Simulation summary

Compound & Space group & Case & Method & Remark & Result \\
\hline
Sc$_5$Si$_2$Bi & Fmmm, no. 69 & neutral Bi monovacancy, calculated in a cell of 32 atoms & HSE06 hybrid DFT & - & density of states within about 0.4 eV of the Fermi energy 0.906 states/eV per atom \\
Zr$_2$AuZn & I4/mmm, no. 139 & Mg at the Zn position, 1 out of 8 & HSEsol & - & density of states within about 0.4 eV of the Fermi energy 0.797 states/eV per atom \\
W$_2$MoVSe$_8$ & Pmm2, no. 25 & Sb at the W position (site 2 of 2), 1 out of 4 & DFT-LDA & - & density of states within about 0.4 eV of the Fermi energy 0.484 states/eV per atom \\
Fe$_2$Pd$_3$Pt$_3$ & Fmmm, no. 69 & - & vdW-DF-cx & not the ground state & density of states within about 0.4 eV of the Fermi energy 1.059 states/eV per atom; near-E$_F$ spin polarization -43.02 %; largest on-site spin moment 3.270 μ_B \\
Y2Fe2CSn2 & C2/m & - & optB88-vdW & - & density of states within about 0.4 eV of the Fermi energy 0.613 states/eV per atom \\
NbPtB & Cmcm & P substituting for B, 1 in 10 & r²SCAN+D3(BJ) & - & density of states within about 0.4 eV of the Fermi energy 0.384 states/eV per atom \\
TiAu$_2$ & I4/mmm, no. 139 & Fe at the Ti position, 1 out of 9 & DFT (PBEsol) & - & density of states within about 0.4 eV of the Fermi energy 0.665 states/eV per atom; near-E$_F$ spin polarization -0.21 %; net spin magnetization integrated over the cell 4.995 μ_B; largest on-site spin moment 3.170 μ_B \\
Mg$_2$Sn$_5$ & P4/mbm, no. 127 & - & DFT-LDA & doubtful & density of states within about 0.4 eV of the Fermi energy 0.467 states/eV per atom \\
GaAl$_4$Se$_7$ & Pmn2$_1$, no. 31 & neutral Al monovacancy (site 1 of 2), calculated in a cell of 24 atoms & r2SCAN meta-GGA & doubtful: the average over energy may be far from the value at the Fermi level itself, and can even change the other way & density of states within about 0.4 eV of the Fermi energy 0.224 states/eV per atom \\
Ba$_2$Au$_2$SnAs & P$\bar{6}$m2, no. 187 & Zn at the As position, 1 out of 4 & DFT-LDA & - & density of states within about 0.4 eV of the Fermi energy 0.500 states/eV per atom \\
Ti$_3$Sn & Pm$\bar{3}$m, no. 221 & vanadium at the Sn position, 1 out of 8 & optB86b-vdW & - & density of states within about 0.4 eV of the Fermi energy 1.394 states/eV per atom \\
ZrSnS$_2$Te$_2$ & P$\bar{3}$m1, no. 164 & neutral H interstitial defect, calculated in a cell of 24 atoms & r²SCAN+D3(BJ) & - & density of states within about 0.4 eV of the Fermi energy 0.445 states/eV per atom \\
AgGa$_3$Al & P6$_3$mc, no. 186 & neutral Ag monovacancy, calculated in a cell of 40 atoms & HSE06 hybrid DFT & doubtful & density of states within about 0.4 eV of the Fermi energy 0.294 states/eV per atom \\
CaYPd4In2 & P-6m2 & - & DFT (PBEsol) & - & density of states within about 0.4 eV of the Fermi energy 0.500 states/eV per atom \\
YGa3 & C2/m & neutral He interstitial, 36-atom cell & DFT (PBEsol) & - & density of states within about 0.4 eV of the Fermi energy 0.320 states/eV per atom \\
TaW$_3$Se$_7$Te & P3m1, no. 156 & S at the Te position, 1 out of 4 & BEEF-vdW & - & density of states within about 0.4 eV of the Fermi energy 0.213 states/eV per atom \\
rock salt HgTe & - & - & r2SCAN meta-GGA & - & density of states within about 0.4 eV of the Fermi energy 0.526 states/eV per atom \\
MgY$_2$Sn$_9$ & P4/mmm, no. 123 & Hf at the Y position, 1 out of 4 & MVS & - & density of states within about 0.4 eV of the Fermi energy 0.427 states/eV per atom \\
HfZrTi$_2$Pd$_4$Cu$_4$Al$_4$ & I$\bar{4}$2m, no. 121 & - & DFT (PBEsol) & - & density of states within about 0.4 eV of the Fermi energy 0.450 states/eV per atom; ΔH$_{mix}$ relative to HfTiPd$_2$Cu$_2$Al$_2$ (P$\bar{4}$m2) and ZrTiPd$_2$Cu$_2$Al$_2$ (P$\bar{4}$m2) 0.050 meV atom⁻¹ \\
Fe4Pd3Pt2 & Imm2 & - & HSE06 hybrid DFT & - & density of states within about 0.4 eV of the Fermi energy 0.306 states/eV per atom; near-E$_F$ spin polarization -21.67 % \\
Ag$_4$Al$_3$ & R3m, no. 160 & neutral Ag monovacancy (site 4 of 4), calculated in a cell of 28 atoms & r2SCAN meta-GGA & - & density of states within about 0.4 eV of the Fermi energy 0.276 states/eV per atom \\
Ir$_8$Cu$_2$Al$_5$Ga & Amm2, no. 38 & - & r2SCAN meta-GGA & - & density of states within about 0.4 eV of the Fermi energy 0.358 states/eV per atom; ΔH$_{mix}$ relative to Ir$_4$CuGa$_3$ (I4/mmm) and Ir$_4$CuAl$_3$ (I4/mmm) 2.692 meV atom⁻¹ \\
Ta3NbV2C6 & P4mm & - & optB86b-vdW & - & density of states within about 0.4 eV of the Fermi energy 0.465 states/eV per atom \\
δ-MoN & P63mc & Re substituting for Mo (site 1 of 2), 1 in 16 & DFT (PBEsol) & - & density of states within about 0.4 eV of the Fermi energy 0.389 states/eV per atom \\
SrAuCuGe$_2$ & I$\bar{4}$m2, no. 119 & Sn at the Ge position, 1 out of 10 & DFT-LDA & - & density of states within about 0.4 eV of the Fermi energy 0.335 states/eV per atom \\
Ti$_3$Ta$_2$NbRu$_6$ & P4mm, no. 99 & neutral Ru monovacancy (next to 2 Nb and 6 Ti), calculated in a cell of 24 atoms & AM05 & - & density of states within about 0.4 eV of the Fermi energy 0.798 states/eV per atom \\
TaSe$_3$ & P2$_1$/m, no. 11 & Sr at the Ta position (site 1 of 2), 1 out of 12 & r²SCAN+SOC & - & density of states within about 0.4 eV of the Fermi energy 0.154 states/eV per atom \\
HfNb$_2$TiO$_8$ & C2, no. 5 & neutral Nb monovacancy, calculated in a cell of 36 atoms & vdW-DF-C09 & - & density of states within about 0.4 eV of the Fermi energy 0.200 states/eV per atom; largest on-site spin moment 0.002 μ_B \\
Chevrel-phase Mo$_6$BiSe$_8$ & - & S at the Se position (4-fold site), 1 out of 16 & r2SCAN meta-GGA & doubtful: the cells may differ in a second way, such as a distortion that only some of them made, so their differences needn't come from the stated change & density of states within about 0.4 eV of the Fermi energy 0.363 states/eV per atom \\
monoclinic BaBiO$_3$ & C2/m, no. 12 & Mo at the Bi position (site 1 of 2), 1 out of 6 & r2SCAN meta-GGA & - & density of states within about 0.4 eV of the Fermi energy 0.096 states/eV per atom \\
Mo$_2$Ir$_3$Co$_3$ & Pm, no. 6 & neutral Co antisite on the Ir site (site 1 of 3), calculated in a cell of 32 atoms & r2SCAN meta-GGA & - & density of states within about 0.4 eV of the Fermi energy 0.616 states/eV per atom; near-E$_F$ spin polarization 2.14 %; net spin magnetization integrated over the cell 14.52 μ_B; largest on-site spin moment 1.462 μ_B \\
HfZr$_3$Al$_2$C$_2$ & P3m1, no. 156 & - & r2SCAN meta-GGA & - & density of states within about 0.4 eV of the Fermi energy 0.324 states/eV per atom \\